{"compound": "monoclinic AuSnBi", "space_group": "Cm", "system": "using the InSnBi cell parameters", "method": "HSE06", "remark": "doubtful: a control may not isolate what it is meant to, or may not be quite as described", "density of states N(E) averaged over approximately EF ± 0.2 eV [states/eV per atom]": 0.404, "average vF [10⁵ m/s]": 10.07}
{"compound": "CaPbTeO6", "space_group": "P312", "method": "PBEsol", "remark": "without LO-TO splitting", "highest phonon wavenumber at q = 0 (without LO–TO splitting) [cm-1]": 656}
{"compound": "WMo2S6", "system": "sheet, +3% biaxial strain in its plane", "method": "r2SCAN", "calculated direct band gap [eV]": 0.971}
{"compound": "Hf2PtSe3Te3", "space_group": "Cm", "system": "+1.6% uniaxial strain along [100]", "method": "BEEF-vdW", "calculated band gap Eg [eV]": 0.36}